First-principles data

[EV93] CuIn₅S₄Se₄ in P4̄2m: computed band gap Eg = 0.6 eV [experiment: CuIn5S4Se4 (phase not stated): band gap = 1.3 eV (film, spray pyrolysis)]
[r2SCAN] CoIrGe2 in Pmc21, on the lattice of RuIrGe2: computed band gap Eg = 0.0 eV
[HISS] Al₂Se₅ in I4/m, biaxial ε∥ = +1%, (001) plane: computed band gap Eg = 2.6 eV
[PBEsol] CdHgZn2Se4 in P3m1, at 4 GPa: computed band gap Eg = 0.2 eV
[PBEsol] Al₃Zr (zirconium trialuminide) in P4/mmm, constrained to the Mg₃Zr lattice: computed band gap Eg = 0.0 eV [experiment: unstrained Al3Zr (tetragonal, I4/mmm): band gap = 0 eV (a metal, no gap)]
[LDA] BiSbSSe₂ in C2/m: computed band gap Eg = 0.0 eV
[HSE06] NbHfB₂ in Amm2: computed band gap Eg = 0.0 eV
[HSE06] RuNi₂Cu in P6̄m2, biaxial ε∥ = +0.5%, (112̄0) plane: computed band gap Eg = 0.0 eV
[rev-vdW-DF2] BaPdCuGa in R3m, +1.5% biaxial strain in the (0001) plane: computed band gap Eg = 0.0 eV
[HSE06] chalcopyrite copper gallium disulfide in I4̄2d: computed band gap Eg = 2.2 eV [experiment: band gap = 2.5 eV (77 K, direct, A transition, E parallel c, wavelength derivative reflectivity)]
[PBEsol] wurtzite AlN in P63mc, +3% shear strain between [1-100] and [11-20]: computed band gap Eg = 4.1 eV [experiment: unstrained AlN (P63mc): band gap = 6.0 eV (direct)]
[HISS] Ca₃Ag₂ in Immm: computed band gap Eg = 0.0 eV